DFT results

[r²SCAN] F at the Σ5 (210)[001] symmetric tilt grain boundary in fcc Ir, most stable site, one solute atom per 0.83 nm²: shortest F-Ir distance from the solute = 2.07 Å, Bader partial charge of the F impurity atom = -0.68 e, fluorine solute atomic volume from Voronoi analysis = 15.6 Å³
[r²SCAN] F at the coincidence interface of Ir(111) with O-terminated α-quartz SiO2(0001), most stable site, one solute atom per 0.83 nm², matched at 13:4 surface cells, rotated by 13.9°, SiO2 strained by -0.4% and -0.4% (remark: an idealized interface, with no sites tried inside the SiO2; the partner has distorted; a lower, rearranged form isn't counted): shortest F-Ir distance from the solute = 1.92 Å, shortest F-O distance from the solute = 2.49 Å, Bader partial charge of the F impurity atom = -0.60 e, fluorine solute atomic volume from Voronoi analysis = 14.4 Å³